Simulation summary

With DFT (r2SCAN), we obtain for Ni8GaGe2 (C2/m) a germanium 4s occupation number per atom of 1.5, a germanium 4s band centre (filled states only, Fermi level at zero) of -9.94 eV, a germanium 4p occupation number per atom of 3.1 and a germanium 4p band centre (filled states only, Fermi level at zero) of -4.77 eV.